Calculated properties

Sr4Ir4TlCdSi2 (space group I4mm) by PET-OMat-S (machine-learned potential) => ΔEf -0.43 eV atom⁻¹
Hf2TaWS4Se4 (space group C2/m) by DFT-LDA (remark: doubtful: it includes the strain energy of another functional's geometry) => ΔEf -1.07 eV atom⁻¹
ordered Sn0.1Ge0.1Si0.8 (space group Cm) by DFT-LDA => ΔEf 0.05 eV atom⁻¹
CuSiSbS (space group R3m) by PET-OMAD-S (machine-learned potential) => ΔEf -0.16 eV atom⁻¹
Mn8CN (space group Fm-3m) by DFT-LDA (remark: doubtful: it includes the strain energy of another functional's geometry) => ΔEf 0.42 eV atom⁻¹
SrNiCu2 (space group R3m) by RPA@r²SCAN => ΔEf -0.04 eV atom⁻¹
CdGaAlSTe3 (space group P1) by PET-MAD-S 1.6+D3(BJ) (machine-learned potential) => ΔEf -0.64 eV atom⁻¹
Ti3Pt4 (space group I4/mmm) by HSE06 hybrid DFT => ΔEf -0.97 eV atom⁻¹
Mg3Zn3S2Te4 (space group P1) by PET-OMat-S+D3(BJ) (machine-learned potential) => ΔEf -0.74 eV atom⁻¹
Ta2MoSi6 (space group C222) by HSE06 hybrid DFT (remark: doubtful: it includes the strain energy of another functional's geometry) => ΔEf -0.51 eV atom⁻¹
ordered Ba0.125Sr0.875Sn2 (space group Pm) by DFT (PBEsol) => ΔEf -0.55 eV atom⁻¹
Cu2TlAlOSe3 (space group P1) by HSE06 hybrid DFT => ΔEf -0.67 eV atom⁻¹